reaction Rh(cod)(Cp)* + O* → Rh(cod)* + cyclo[CH(O)CHCHCHCH]* on Rh(111) precovered with 7.6 O per nm², 1.57 nm² cell, cod: 1,5-cyclooctadiene | harmonic transition-state theory on optB88-vdW//rev-vdW-DF2 (remark: the same calculation in rev-vdW-DF2 missed its lab check on clean surfaces' barriers; the layer rearranges into a higher form than its reference, and a lower one may exist; the barrier may be too high, as the path starts above the reactants' lowest state; the search may have missed a lower arrangement of the layer; the barrier may be too low, as DFT didn't follow the whole path; the path may rise further; only an estimate, as no saddle converged; may be too fast, as any rise to the separated fragments isn't counted) | log10(kf/s⁻¹) at 200 °C, per site at unit coverages -7.4 | log10(kf/s⁻¹) at 300 °C, per site at unit coverages -4.1 | log10(kf/s⁻¹) at 400 °C, per site at unit coverages -1.7